Computed values

| Compound | Space group | Method | Electron effective mass [m0] |
|---|---|---|---|
| BaAl2ZrO6 | R32 | DFT-PBE | 0.86 |